[DFT-r2SCAN] Tb1 Zn2 (Imma, no. 74): absorptive part of the interband relative permittivity at 0.5 eV = 60, absorptive part of the interband relative permittivity at 0.75 eV = 55, absorptive part of the interband relative permittivity at 1 eV = 37, absorptive part of the interband relative permittivity at 1.25 eV = 25, absorptive part of the interband relative permittivity at 1.5 eV = 20, absorptive part of the interband relative permittivity at 2 eV = 13
[DFT-r2SCAN] Ag4 Au2 Ba3 (C2/m, no. 12): absorptive part of the interband relative permittivity at 0.5 eV = 30, absorptive part of the interband relative permittivity at 0.75 eV = 24, absorptive part of the interband relative permittivity at 1 eV = 13, absorptive part of the interband relative permittivity at 1.25 eV = 15, absorptive part of the interband relative permittivity at 1.5 eV = 19, absorptive part of the interband relative permittivity at 2 eV = 13
[DFT-r2SCAN] Ir2 Y3 (P-3m1, no. 164): absorptive part of the interband relative permittivity at 3 eV = 11, absorptive part of the interband relative permittivity at 5 eV = 9.4
[DFT-r2SCAN] Mg3 Pd1 Rh1 (Cmcm, no. 63): absorptive part of the interband relative permittivity at 3 eV = 8.9, absorptive part of the interband relative permittivity at 5 eV = 4.6
[DFT-r2SCAN] Ca4IrO6 (R-3c): absorptive part of the interband relative permittivity at 0.5 eV = 9.9, absorptive part of the interband relative permittivity at 0.75 eV = 1.9, absorptive part of the interband relative permittivity at 1 eV = 0.30, absorptive part of the interband relative permittivity at 1.25 eV = 0.01, absorptive part of the interband relative permittivity at 1.5 eV = 0.00, absorptive part of the interband relative permittivity at 2 eV = 0.00
[DFT-r2SCAN] La3 Ru1 Tl1 (P6_3/m, no. 176): absorptive part of the interband relative permittivity at 3 eV = 17, absorptive part of the interband relative permittivity at 5 eV = 7.3
[DFT-r2SCAN] Zn4Ga9Al11 (Cmmm): absorptive part of the interband relative permittivity at 3 eV = 7.3, absorptive part of the interband relative permittivity at 5 eV = 1.4
[r²SCAN+rVV10] Br6 Rb2 Sb1 (Fm-3m, no. 225): absorptive part of the interband relative permittivity at 3 eV = 1.5, absorptive part of the interband relative permittivity at 5 eV = 3.1
[DFT-r2SCAN] Ca3 Cu1 Ni3 (Cmcm, no. 63): absorptive part of the interband relative permittivity at 0.5 eV = 41, absorptive part of the interband relative permittivity at 0.75 eV = 38, absorptive part of the interband relative permittivity at 1 eV = 31, absorptive part of the interband relative permittivity at 1.25 eV = 27, absorptive part of the interband relative permittivity at 1.5 eV = 20, absorptive part of the interband relative permittivity at 2 eV = 15
[DFT-r2SCAN] Cu1 Fe1 Ni2 (Pmmm, no. 47): absorptive part of the interband relative permittivity at 3 eV = 13, absorptive part of the interband relative permittivity at 5 eV = 5.4
[DFT-r2SCAN] As1 Pd8 S2 (C2/m, no. 12): absorptive part of the interband relative permittivity at 0.5 eV = 60, absorptive part of the interband relative permittivity at 0.75 eV = 38, absorptive part of the interband relative permittivity at 1 eV = 35, absorptive part of the interband relative permittivity at 1.25 eV = 31, absorptive part of the interband relative permittivity at 1.5 eV = 24, absorptive part of the interband relative permittivity at 2 eV = 15
[DFT-r2SCAN] Al4 Eu1 Ni1 Si2 (P4/mmm, no. 123): absorptive part of the interband relative permittivity at 3 eV = 22, absorptive part of the interband relative permittivity at 5 eV = 9.3
[DFT-r2SCAN] Ge1 Ir1 Nd1 (Pnma, no. 62): absorptive part of the interband relative permittivity at 0.5 eV = 69, absorptive part of the interband relative permittivity at 0.75 eV = 55, absorptive part of the interband relative permittivity at 1 eV = 41, absorptive part of the interband relative permittivity at 1.25 eV = 29, absorptive part of the interband relative permittivity at 1.5 eV = 14, absorptive part of the interband relative permittivity at 2 eV = 14
[r²SCAN+rVV10] K6PtAs2 (R-3m): absorptive part of the interband relative permittivity at 3 eV = 5.1, absorptive part of the interband relative permittivity at 5 eV = 4.9
[DFT-r2SCAN] Ba1 Mg6 Sr6 (Immm, no. 71): absorptive part of the interband relative permittivity at 0.5 eV = 89, absorptive part of the interband relative permittivity at 0.75 eV = 39, absorptive part of the interband relative permittivity at 1 eV = 23, absorptive part of the interband relative permittivity at 1.25 eV = 12, absorptive part of the interband relative permittivity at 1.5 eV = 7.8, absorptive part of the interband relative permittivity at 2 eV = 6.0
[r²SCAN+rVV10] BaSrAs3 (Cmmm): absorptive part of the interband relative permittivity at 0.5 eV = 25, absorptive part of the interband relative permittivity at 0.75 eV = 20, absorptive part of the interband relative permittivity at 1 eV = 15, absorptive part of the interband relative permittivity at 1.25 eV = 11, absorptive part of the interband relative permittivity at 1.5 eV = 5.8, absorptive part of the interband relative permittivity at 2 eV = 3.7